We ran GGA-PBEsol on Ga migration by the vacancy mechanism in Au (Fm-3m) (path: the lowest for long-range travel, on Au's site, paired with a vacancy of Au) (remark: a rival form or path lies close; this method missed its lab check) and found that its lowest principal value of the saddle's elastic dipole less the ground state's orientation average (positive if it expands the crystal) is 0.5 eV, its middle principal value of the saddle's elastic dipole less the ground state's orientation average (positive if it expands the crystal) is 1.0 eV and its highest principal value of the saddle's elastic dipole less the ground state's orientation average (positive if it expands the crystal) is 5.5 eV.

We ran r2SCAN meta-GGA on migration of the Ti_Ca–v_Ca pair in cubic CaF2 (path: the lowest for long-range travel, charge 0) (remark: a rival form or path lies close; not checked against measurements) and found that its lowest principal value of the saddle's elastic dipole less the ground state's orientation average (positive if it expands the crystal) is -3.9 eV, its middle principal value of the saddle's elastic dipole less the ground state's orientation average (positive if it expands the crystal) is 4.3 eV and its highest principal value of the saddle's elastic dipole less the ground state's orientation average (positive if it expands the crystal) is 11.9 eV.

When Sb diffusing interstitially in monoclinic ZrO2 (path: the lowest for long-range travel within one plane, charge -1) is calculated with HSE06 hybrid DFT (remark: a rival form or path lies close; not checked against measurements), the lowest principal value of the saddle's elastic dipole less the ground state's orientation average (positive if it expands the crystal) is 2.6 eV, the middle principal value of the saddle's elastic dipole less the ground state's orientation average (positive if it expands the crystal) is 16.3 eV and the highest principal value of the saddle's elastic dipole less the ground state's orientation average (positive if it expands the crystal) is 20.3 eV.

We ran r2SCAN meta-GGA on Au diffusing interstitially in zinc blende ZnS (F-43m, cubic) (path: the lowest for long-range travel, charge +1) (remark: not checked against measurements) and found that its lowest principal value of the saddle's elastic dipole less the ground state's orientation average (positive if it expands the crystal) is -6.5 eV, its middle principal value of the saddle's elastic dipole less the ground state's orientation average (positive if it expands the crystal) is -3.3 eV and its highest principal value of the saddle's elastic dipole less the ground state's orientation average (positive if it expands the crystal) is 2.9 eV.

When Cl diffusing interstitially in GaP (path: the lowest for long-range travel, charge -1) is calculated with GGA-PBEsol (remark: a rival form or path lies close; not checked against measurements), the lowest principal value of the saddle's elastic dipole less the ground state's orientation average (positive if it expands the crystal) is -5.3 eV, the middle principal value of the saddle's elastic dipole less the ground state's orientation average (positive if it expands the crystal) is -3.3 eV and the highest principal value of the saddle's elastic dipole less the ground state's orientation average (positive if it expands the crystal) is 9.9 eV.

When migration of the Be_Al–v_Al pair in theta-Al2O3 (path: the lowest for long-range travel along one line, charge -4) is calculated with GGA-PBEsol (remark: the pair may not be bound; a rival form or path lies close; not checked against measurements), the lowest principal value of the saddle's elastic dipole less the ground state's orientation average (positive if it expands the crystal) is -3.7 eV, the middle principal value of the saddle's elastic dipole less the ground state's orientation average (positive if it expands the crystal) is -2.0 eV and the highest principal value of the saddle's elastic dipole less the ground state's orientation average (positive if it expands the crystal) is 22.3 eV.

When migration of the Zr_Sn–v_Sn pair in rutile SnO2 (P42/mnm, tetragonal) (path: the lowest for long-range travel, charge -4) is calculated with r2SCAN meta-GGA (remark: not checked against measurements), the lowest principal value of the saddle's elastic dipole less the ground state's orientation average (positive if it expands the crystal) is -12.9 eV, the middle principal value of the saddle's elastic dipole less the ground state's orientation average (positive if it expands the crystal) is -8.5 eV and the highest principal value of the saddle's elastic dipole less the ground state's orientation average (positive if it expands the crystal) is 12.0 eV.

We ran r2SCAN meta-GGA on N diffusing interstitially in wurtzite BeO (P63mc, hexagonal) (path: the lowest for long-range travel, charge -3) (remark: not checked against measurements) and found that its lowest principal value of the saddle's elastic dipole less the ground state's orientation average (positive if it expands the crystal) is -2.2 eV, its middle principal value of the saddle's elastic dipole less the ground state's orientation average (positive if it expands the crystal) is 5.7 eV and its highest principal value of the saddle's elastic dipole less the ground state's orientation average (positive if it expands the crystal) is 12.2 eV.

When H migration by the interstitial mechanism in ZrSiO4 (I41/amd) (path: the lowest for long-range travel, charge -1) is calculated with HSE06 hybrid DFT (remark: not checked against measurements), the lowest principal value of the saddle's elastic dipole less the ground state's orientation average (positive if it expands the crystal) is -6.3 eV, the middle principal value of the saddle's elastic dipole less the ground state's orientation average (positive if it expands the crystal) is -1.2 eV and the highest principal value of the saddle's elastic dipole less the ground state's orientation average (positive if it expands the crystal) is 4.0 eV.

We ran GGA-PBEsol on Zn diffusing interstitially in alpha-quartz GeO2 (P3121, trigonal) (path: the lowest for long-range travel along one line, charge +2) (remark: a rival form or path lies close; not checked against measurements) and found that its lowest principal value of the saddle's elastic dipole less the ground state's orientation average (positive if it expands the crystal) is -2.1 eV, its middle principal value of the saddle's elastic dipole less the ground state's orientation average (positive if it expands the crystal) is -2.1 eV and its highest principal value of the saddle's elastic dipole less the ground state's orientation average (positive if it expands the crystal) is 2.7 eV.